Simulation summary

1. β-gallium(III) oxide, O–O defect pair (O(i)–O(i)), charge 0, on the O site with 3 Ga at 1.84 to 1.94 Å: DFT-r2SCAN (remark: such values missed their lab check) initial-state O 1s core-level binding-energy shift relative to the perfect crystal, averaged over 2 atoms 1.4 Å from the defect center 1.15 eV, initial-state O 1s ΔBE referenced to the defect-free host (1 atom, distance to defect center 2.1 Å, algebraic minimum over 2 nonequivalent sites at that distance) -0.51 eV, mean O 1s BE shift vs. defect-free bulk in the initial-state approximation (2 atoms 2.1 Å from the defect centre, higher-valued of 2 groups at this distance) 1.80 eV, initial-state O 1s core-level binding-energy shift relative to the perfect crystal, averaged over 2 atoms 3.1 Å from the defect center -0.10 eV, defect-induced change in the 1s binding energy of one oxygen atom 3.5 Å from the center of the defect (initial-state model, relative to the perfect crystal) -0.28 eV, initial-state O 1s core-level binding-energy shift relative to the perfect crystal, averaged over 2 atoms 3.6 Å from the defect center -0.30 eV